{"formula": "[Co(H2O)6]²⁺ in aqueous solution", "case": "oct., spin mult. 4", "xc": "B3LYP-D4/C-PCM with 12 explicit outer waters", "average cobalt–water bond length [Å]": 2.141, "average number of hydrogen bonds donated to outer-sphere water molecules": 12, "average number of H-bonds accepted from outer-shell waters": 4.3}